We ran HSE06@PBE on SnGe3S2Se2 (Pm) and found that its calculated band gap is 1.50 eV. We ran HSEsol on the (11-20) facet of trigonal SnPb2S2Se (P3m1, #156) (thickness t = 4.3 Å) and found that its electron affinity is 3.13 eV. When the (110) facet of B2 FeAl (thickness t = 10.1 Å) is calculated with DFT-PBE, the work function is 4.56 eV. We ran DFT-PBE on Hf4TiSnSiGeO16 (Pmmm) and found that its hole mass (harmonic mean over directions) is 1.881 m_e.